Simulation summary

## TaIr2 (Cmmm)
GGA-PBEsol results
bulk elastic modulus: 333 GPa

## Au5Zn2Al2(110) surface (No. 12), 8.2 Å film
r2SCAN+SOC results
calculated VBM–CBM gap: 0.00 eV

## TiTaNb2N4 (No. 99)
r²SCAN results
average DOS within approximately ±0.4 eV of the Fermi level: 0.423 states/eV per atom

## AlVO4 (No. 216), Pb dopant on an Al site, 1 in 8
GGA-PBEsol results
calculated largest Eg near the Fermi energy: 2.230 eV
calculated highest occupied to lowest unoccupied eigenvalue gap: 0.315 eV

## ZnTe(10-10) surface (No. 186), 11.1 Å film
HSE06@PBE results
CBM depth below vacuum: 3.49 eV
experiment: ZnTe (cubic, F-43m): electron affinity = 3.5 eV

## NbV3Cr2Co2 (No. 107)
BEEF-vdW results
magnetic moment: 0.26 μB per atom

## SiBiTe3, Sn dopant on a Bi site in a sheet, 1 in 6
HSE06 results
remark: doubtful: it includes the strain energy of another functional's geometry
ΔE_sub: 0.36 eV

## ZrW2O8 (No. 164)
rVV10 results
remark: doubtful
harmonic average of the effective mass of holes over crystal directions: 2.919 m₀

## BaV2F6 (P-31m), (11-20) surface, 11.0 Å film
HISS results
remark: not the ground state
ionisation energy: 5.32 eV

## Sc5ZrIn4(101) surface (No. 123), 9.7 Å film
HSE06 results
average DOS within approximately ±0.2 eV of the Fermi level: 0.602 states/eV per atom

## HgZn3S4 (P-43m), Cl substituting for S, 12.5% Cl
GGA-PBEsol results
calculated largest Eg near the Fermi energy: 1.069 eV
calculated highest occupied to lowest unoccupied eigenvalue gap: 0.000 eV

## Cs4Ta3BiO12 (No. 229)
r²SCAN results
heat of formation: -2.26 eV atom⁻¹

## ordered Zr2CTe0.5Se0.5(11-20) surface (No. 187), 3.5 Å film
GGA-PBEsol results
workfunction: 4.04 eV

## BaOsF6 (R-3m), (11-20) surface, 7.5 Å film
r²SCAN results
maximum spin magnetic moment on a single atom: 1.185 μB

## β-NiMn, Cu dopant on a Mn site, 1 in 16
GGA-PBEsol results
average DOS within approximately ±0.4 eV of the Fermi level: 0.763 states/eV per atom
spin polarization ratio near the Fermi energy: -35.34 %
total spin magnetic moment of the cell: 64.84 μB
maximum spin magnetic moment on a single atom: 3.420 μB

## La4Pd2Ag5(100) surface (No. 10), 14.8 Å film
HISS results
calculated VBM–CBM gap: 0.00 eV

## LaSc2AlO6 (No. 146)
GGA-PBEsol results
remark: doubtful
harmonic average of the effective mass of holes over crystal directions: 2.043 m₀

## Ag8As (I4/mmm)
GGA-PBEsol results
frequency of the lowest Γ-point optical mode (negative values denote imaginary frequencies): 80.07 cm⁻¹

## CdZnSe2 (Pmn21), neutral Cd vacancy, 32-atom cell
GGA-PBEsol results
remark: doubtful
total spin magnetic moment of the cell: 0.149 μB
maximum spin magnetic moment on a single atom: 0.015 μB

## BaAg2Al (R-3m), (11-20) surface, 11.4 Å film
r2SCAN+D3(BJ) results
workfunction: 3.20 eV

## Nb2Pt (No. 140)
GGA-PBEsol results
frequency of the lowest Γ-point optical mode (negative values denote imaginary frequencies): 87.49 cm⁻¹

## Ac4Cu4O4SeS3 (No. 107)
GGA-PBEsol results
average electron effective mass: 0.45 m₀

## ordered YPt2In0.5Ga0.5(10-10) surface (No. 164), 7.7 Å film
r²SCAN results
average nearest-neighbor distance: 2.660 angstrom
distance between the top and bottom atomic planes of the slab: 6.245 angstrom
minimum interatomic distance: 2.515 angstrom

## NaFeP (No. 129)
r2SCAN-L results
average DOS within approximately ±0.2 eV of the Fermi level: 0.391 states/eV per atom